Simulation summary

Crystal  Symmetry  Case  Method  Cell spin magnetic moment [μB]  Largest on-site spin moment [μB]
monoclinic ordered GeS0.25Se0.75  Pm, monoclinic  Al-for-Ge substitution (Al_Ge) (site 4 of 4), 6.25% Al  DFT (LDA)  0.997  0.133